First-principles data

wurtzite AlN with Zn on 4.17% of the cation sites and O on 4.17% of the anion sites, no applied stress, one SQS realization with cell contents Al46Zn2N46O2, uniformly poled (one domain) | GGA-PBEsol (remark: not checked against measurements) | piezoelectric stress constant e33: 1.56 C/m2 | piezoelectric stress constant e31: -0.60 C/m2 | piezoelectric stress constant e15: -0.34 C/m2 | effective piezoelectric stress coefficient e31,f of a clamped film: -1.08 C/m2
wurtzite Al0.67Sc0.33N with Hf on 4.17% of the cation sites and C on 4.17% of the anion sites, no applied stress, one SQS realization with cell contents Al30Sc16Hf2C2N46, uniformly poled (one domain) | LDA (remark: not checked against measurements) | piezoelectric stress constant e33: 3.28 C/m2 | piezoelectric stress constant e31: -0.85 C/m2 | piezoelectric stress constant e15: -0.21 C/m2 | effective piezoelectric stress coefficient e31,f of a clamped film: -3.54 C/m2
wurtzite AlN with Sb on 16.7% of the cation sites, stress-free, one quasi-random Al40Sb8N48 cell, single domain | LDA (remark: not checked against measurements; the gap is narrow, which makes responses unsure) | piezoelectric stress constant e33: 1.02 C/m2 | piezoelectric stress constant e31: -0.25 C/m2 | piezoelectric stress constant e15: -0.22 C/m2 | effective piezoelectric stress coefficient e31,f of a clamped film: -0.57 C/m2
wurtzite-type AlN with calcium substituted on 4.17% and vanadium on 2.08% of the cation sites, no applied stress, one SQS realization with cell contents Al45Ca2VN48, uniformly poled (one domain) | r²SCAN (remark: not checked against measurements) | piezoelectric stress constant e33: 1.49 C/m2 | piezoelectric stress constant e31: -0.55 C/m2 | piezoelectric stress constant e15: -0.30 C/m2 | effective piezoelectric stress coefficient e31,f of a clamped film: -1.03 C/m2
wurtzite-type GaN with magnesium substituted on 12.5% and zirconium on 12.5% of the cation sites, no applied stress, one SQS realization with cell contents Ga36Mg6Zr6N48, uniformly poled (one domain) | HSE (remark: not checked against measurements) | piezoelectric stress constant e33: 1.64 C/m2 | piezoelectric stress constant e31: -0.53 C/m2 | piezoelectric stress constant e15: -0.26 C/m2 | effective piezoelectric stress coefficient e31,f of a clamped film: -1.20 C/m2
polar orthorhombic (Pca21) Hf0.5Zr0.5O2 with Gd on 6.25% of the cation sites and compensating vacancies on 1.56% of the O sites, (111) film at -2% biaxial strain, one quasi-random Hf15Zr15Gd2O63 cell, single domain, axis 1 the long one and 3 along the polarization as counted from fluorite | r²SCAN+rVV10 (remark: not checked against measurements) | piezoelectric stress constant e33: -1.92 C/m2 | piezoelectric stress constant e31: -0.94 C/m2 | piezoelectric stress constant e32: -1.73 C/m2 | piezoelectric stress constant e15: -0.11 C/m2 | piezoelectric stress constant e24: 0.73 C/m2
polar orthorhombic (Pca21) HfO2 with Al on 12.5% of the cation sites and compensating vacancies on 3.12% of the O sites, (111) film at 0% biaxial strain, one quasi-random Hf28Al4O62 cell, single domain, axis 1 the long one and 3 along the polarization as counted from fluorite | LDA (remark: not checked against measurements; a more distorted form of the stress-free polar phase is lower) | piezoelectric stress constant e33: -2.09 C/m2 | piezoelectric stress constant e31: -1.47 C/m2 | piezoelectric stress constant e32: -1.48 C/m2 | piezoelectric stress constant e15: -0.06 C/m2 | piezoelectric stress constant e24: 0.58 C/m2
polar orthorhombic (Pca21) ZrO2 with Y on 6.25% of the cation sites and Nb on 6.25% of the cation sites, (001) film at +2% biaxial strain, one quasi-random Zr28Y2Nb2O64 cell, single domain, axis 1 the long one and 3 along the polarization as counted from fluorite | r²SCAN+rVV10 (remark: not checked against measurements) | piezoelectric stress constant e33: -2.46 C/m2 | piezoelectric stress constant e31: -3.46 C/m2 | piezoelectric stress constant e32: -2.43 C/m2 | piezoelectric stress constant e15: -0.60 C/m2 | piezoelectric stress constant e24: 0.60 C/m2
gallium- and scandium-doped Pca2_1 Hf0.5Zr0.5O2 with the two dopants on 6.25% and 6.25% of the cation sites respectively and 3.12% of the O sites vacant for charge compensation, fully relaxed (zero stress), one Hf14Zr14Ga2Sc2O62 SQS realization, single ferroelectric domain, Voigt axes 1 ∥ long lattice vector and 3 ∥ P counted from fluorite | r²SCAN (remark: not checked against measurements; a more distorted form of the stress-free polar phase is lower) | piezoelectric stress constant e33: -1.49 C/m2 | piezoelectric stress constant e31: -1.90 C/m2 | piezoelectric stress constant e32: -1.56 C/m2 | piezoelectric stress constant e15: -0.24 C/m2 | piezoelectric stress constant e24: 0.55 C/m2
w-Al0.67Sc0.33N:In with In at 8.33% of cation sites, no applied stress, one SQS realization with cell contents Al28Sc16In4N48, uniformly poled (one domain) | r²SCAN+rVV10 (remark: not checked against measurements) | piezoelectric stress constant e33: 2.35 C/m2 | piezoelectric stress constant e31: -0.70 C/m2 | piezoelectric stress constant e15: -0.27 C/m2 | effective piezoelectric stress coefficient e31,f of a clamped film: -2.16 C/m2
wurtzite AlN with Mg on 25% of the cation sites and Zr on 25% of the cation sites, stress-free, one quasi-random Al24Mg12Zr12N48 cell, single domain | r²SCAN+rVV10 (remark: not checked against measurements) | piezoelectric stress constant e33: 3.20 C/m2 | piezoelectric stress constant e31: -0.73 C/m2 | piezoelectric stress constant e15: -0.27 C/m2 | effective piezoelectric stress coefficient e31,f of a clamped film: -3.19 C/m2
wurtzite Al0.83Sc0.17N with O on 12.5% of the anion sites and compensating vacancies on 4.17% of the cation sites, stress-free, one quasi-random Al38Sc8N42O6 cell, single domain | HSE (remark: not checked against measurements) | piezoelectric stress constant e33: 2.30 C/m2 | piezoelectric stress constant e31: -0.82 C/m2 | piezoelectric stress constant e15: -0.27 C/m2 | effective piezoelectric stress coefficient e31,f of a clamped film: -1.96 C/m2
w-GaN:Y with Y at 33.3% of cation sites, (0001) monodomain film, in-plane biaxial strain +3%, a single quasi-random Ga32Y16N48 configuration | r²SCAN+rVV10 (remark: not checked against measurements) | piezoelectric stress constant e33: 2.22 C/m2 | piezoelectric stress constant e31: -0.46 C/m2 | piezoelectric stress constant e15: -0.17 C/m2 | effective piezoelectric stress coefficient e31,f of a clamped film: -1.61 C/m2
w-GaN:La with La at 16.7% of cation sites, (0001) monodomain film, in-plane biaxial strain -2%, a single quasi-random Ga40La8N48 configuration | r²SCAN (remark: not checked against measurements) | piezoelectric stress constant e33: 0.56 C/m2 | piezoelectric stress constant e31: -0.65 C/m2 | piezoelectric stress constant e15: -0.56 C/m2 | effective piezoelectric stress coefficient e31,f of a clamped film: -0.85 C/m2
wurtzite-type GaN with magnesium substituted on 8.33% and zirconium on 8.33% of the cation sites, (0001) monodomain film, in-plane biaxial strain +2%, a single quasi-random Ga40Mg4Zr4N48 configuration | LDA (remark: not checked against measurements) | piezoelectric stress constant e33: 1.65 C/m2 | piezoelectric stress constant e31: -0.36 C/m2 | piezoelectric stress constant e15: -0.22 C/m2 | effective piezoelectric stress coefficient e31,f of a clamped film: -0.94 C/m2
vacancy-compensated Mn-doped Pca2₁ HfO2, Mn on 3.12% of cation sites and vacancies on 1.56% of O sites, fully relaxed (zero stress), one Hf31MnO63 SQS realization, single ferroelectric domain, Voigt axes 1 ∥ long lattice vector and 3 ∥ P counted from fluorite | HSE (remark: not checked against measurements) | piezoelectric stress constant e33: -1.16 C/m2 | piezoelectric stress constant e31: -1.71 C/m2 | piezoelectric stress constant e32: -1.37 C/m2 | piezoelectric stress constant e15: -0.28 C/m2 | piezoelectric stress constant e24: 0.51 C/m2
vacancy-compensated Zn-doped Pca2₁ HfO2, Zn on 9.38% of cation sites and vacancies on 4.69% of O sites, fully relaxed (zero stress), one Hf29Zn3O61 SQS realization, single ferroelectric domain, Voigt axes 1 ∥ long lattice vector and 3 ∥ P counted from fluorite | LDA (remark: not checked against measurements) | piezoelectric stress constant e33: -1.08 C/m2 | piezoelectric stress constant e31: -0.08 C/m2 | piezoelectric stress constant e32: -1.02 C/m2 | piezoelectric stress constant e15: 0.27 C/m2 | piezoelectric stress constant e24: 0.83 C/m2
w-GaN:In with In at 8.33% of cation sites, (0001) monodomain film, in-plane biaxial strain +3%, a single quasi-random Ga44In4N48 configuration | r²SCAN (remark: not checked against measurements) | piezoelectric stress constant e33: 1.15 C/m2 | piezoelectric stress constant e31: -0.14 C/m2 | piezoelectric stress constant e15: -0.13 C/m2 | effective piezoelectric stress coefficient e31,f of a clamped film: -0.44 C/m2
polar o-ZrO2 co-doped on the cation sublattice with Sc (3.12%) and Nb (3.12%), fully relaxed (zero stress), one Zr30ScNbO64 SQS realization, single ferroelectric domain, Voigt axes 1 ∥ long lattice vector and 3 ∥ P counted from fluorite | r²SCAN+rVV10 (remark: not checked against measurements) | piezoelectric stress constant e33: -1.66 C/m2 | piezoelectric stress constant e31: -1.82 C/m2 | piezoelectric stress constant e32: -1.95 C/m2 | piezoelectric stress constant e15: -0.28 C/m2 | piezoelectric stress constant e24: 0.74 C/m2
wurtzite AlN with a Sc cation site fraction of 25% and every dopant column along c fully occupied, Al36Sc12N48 supercell, zero stress, monodomain | HSE | piezoelectric stress constant e33: 2.23 C/m2 | piezoelectric stress constant e31: -0.71 C/m2 | piezoelectric stress constant e15: -0.27 C/m2 | effective piezoelectric stress coefficient e31,f of a clamped film: -1.81 C/m2
vacancy-compensated Ba-doped Pca2₁ ZrO2, Ba on 3.12% of cation sites and vacancies on 1.56% of O sites, biaxially strained (+1%) (001) film, one Zr31BaO63 special quasi-random supercell, monodomain state, direction 1 the long axis and direction 3 the polar axis, with P measured from fluorite | LDA (remark: not checked against measurements) | piezoelectric stress constant e33: -2.03 C/m2 | piezoelectric stress constant e31: -1.59 C/m2 | piezoelectric stress constant e32: -1.95 C/m2 | piezoelectric stress constant e15: -0.29 C/m2 | piezoelectric stress constant e24: 0.63 C/m2
yttrium- and germanium-doped Pca2_1 Hf0.5Zr0.5O2 with the two dopants on 6.25% and 3.12% of the cation sites respectively and 1.56% of the O sites vacant for charge compensation, fully relaxed (zero stress), one Zr15Hf14Y2GeO63 SQS realization, single ferroelectric domain, Voigt axes 1 ∥ long lattice vector and 3 ∥ P counted from fluorite | r²SCAN (remark: not checked against measurements; functionals disagree widely) | piezoelectric stress constant e33: -0.91 C/m2